Computed values

HSE06 run on monoclinic bismuth oxide finished: calculated Eg (direct) = 3.548 eV [measured: Bi2O3 (β, tetragonal, P-421c): band gap 2.58 eV]